{"formula": "tetragonal ZrO₂", "case": "-1.5% biaxial strain in the (001) plane", "xc": "HSE06@PBE", "calculated smallest direct gap [eV]": 6.301, "experiment": "ZrO2 (tetragonal, P42/nmc): smallest direct gap 5.87 eV (film, nanostructure, 5 nm layers in Al2O3 nanolaminate, Al2O3 absorption subtracted, optical transmission and reflection)"}